First-principles data

reaction Ir(CH2CHCHCH2)(Cp)* + H* → Ir(CH2CHCHCH2)* + CpH* on Ir(211); harmonic transition-state theory on r2SCAN+rVV10//rev-vdW-DF2 (remark: the same calculation in rev-vdW-DF2 missed its lab check on barriers; the barrier may be far too high, as the path may not begin at the reactant's lowest pose; DFT didn't follow the whole path); log10 of the forward rate coefficient in s⁻¹ per surface site at 200 °C, for unit coverages of the reactants: -14.3; log10 of the forward rate coefficient in s⁻¹ per surface site at 300 °C, for unit coverages of the reactants: -9.5; log10 of the forward rate coefficient in s⁻¹ per surface site at 400 °C, for unit coverages of the reactants: -6.2; lg(k_rev/s⁻¹) at 300 °C, site-normalised, unit coverages: -22.1
elementary step CH3CCH* + O* → CH3CC* + OH* on Mo(321); harmonic transition-state theory on optB88-vdW//rev-vdW-DF2 (remark: the same calculation in rev-vdW-DF2 missed its lab check on barriers); log10 of the forward rate coefficient in s⁻¹ per surface site at 200 °C, for unit coverages of the reactants: -1.8; log10 of the forward rate coefficient in s⁻¹ per surface site at 300 °C, for unit coverages of the reactants: 0.8; log10 of the forward rate coefficient in s⁻¹ per surface site at 400 °C, for unit coverages of the reactants: 2.6; lg(k_rev/s⁻¹) at 300 °C, site-normalised, unit coverages: 4.5
CHNH2* dissociation into CHNH* and H* on the Si-terminated C49-TiSi2(021) surface (a < c < b); harmonic transition-state theory on r2SCAN+rVV10//rev-vdW-DF2 (remark: the same calculation in rev-vdW-DF2 missed its lab check on barriers; the surface itself rearranges); log10 of the forward rate constant in s⁻¹ at 200 °C: 4.5; log10 of the forward rate constant in s⁻¹ at 300 °C: 6.0; log10 of the forward rate constant in s⁻¹ at 400 °C: 7.0; lg(k_rev/s⁻¹) at 300 °C, site-normalised, unit coverages: 2.0
loss of one H atom from adsorbed CH3CH2CH3 to the W(110) surface, leaving CH3CH2CH2* and H*; harmonic transition-state theory on r2SCAN+rVV10//rev-vdW-DF2 (remark: the same calculation in rev-vdW-DF2 missed its lab check on barriers); log10 of the forward rate constant in s⁻¹ at 200 °C: 6.5; log10 of the forward rate constant in s⁻¹ at 300 °C: 7.4; log10 of the forward rate constant in s⁻¹ at 400 °C: 8.1; lg(k_rev/s⁻¹) at 300 °C, site-normalised, unit coverages: -1.7; log₁₀ of the surface reaction probability per collision from the gas phase at 300 °C: -3.8
surface reaction CHCHCHCCH(a) → CHCHCCH(a) + CH(a) on NiSi(010) terminated by both Ni and Si atoms (cell with b < a < c); harmonic transition-state theory on RPBE//rev-vdW-DF2; log10 of the forward rate constant in s⁻¹ at 200 °C: -2.2; log10 of the forward rate constant in s⁻¹ at 300 °C: 0.4; log10 of the forward rate constant in s⁻¹ at 400 °C: 2.3; lg(k_rev/s⁻¹) at 300 °C, site-normalised, unit coverages: -2.1
BH3(ads) → BH2(ads) + H(ads) on Rh(111) at a B precoverage of 23.8 nm⁻², 1.01 nm² surface supercell; harmonic transition-state theory on r2SCAN+rVV10//rev-vdW-DF2 (remark: the same calculation in rev-vdW-DF2 missed its lab check on clean surfaces' barriers; the surface itself rearranges; the layer rearranges into a lower form than its reference; an adsorbed state may be short-lived; the layer has a lower arrangement that the search missed; counts from the reactant's rearranged layer; the top may be too high, as its layer is in a higher form than the reactant's; the slab's lower magnetic state isn't used); log10 of the forward rate constant in s⁻¹ at 200 °C: 11.4; log10 of the forward rate constant in s⁻¹ at 300 °C: 11.7; log10 of the forward rate constant in s⁻¹ at 400 °C: 11.9; lg(k_rev/s⁻¹) at 300 °C, site-normalised, unit coverages: 13.0
Si2Cl6* → SiCl2SiCl3* + Cl* on Co/Si-terminated CoSi(100); harmonic transition-state theory on rev-vdW-DF2 (remark: this method missed its lab check on barriers); log10 of the forward rate constant in s⁻¹ at 200 °C: 11.2; log10 of the forward rate constant in s⁻¹ at 300 °C: 11.5; log10 of the forward rate constant in s⁻¹ at 400 °C: 11.7; log₁₀ of the surface reaction probability per collision from the gas phase at 300 °C: 0.0
HCN* → CH* + N* on ε-TaN(10-11) (N-terminated); harmonic transition-state theory on RPBE//rev-vdW-DF2 (remark: the barrier may be too low, as DFT didn't follow the whole path); log10 of the forward rate constant in s⁻¹ at 200 °C: -7.8; log10 of the forward rate constant in s⁻¹ at 300 °C: -4.1; log10 of the forward rate constant in s⁻¹ at 400 °C: -1.5; lg(k_rev/s⁻¹) at 300 °C, site-normalised, unit coverages: -10.5; log₁₀ of the surface reaction probability per collision from the gas phase at 300 °C: -0.5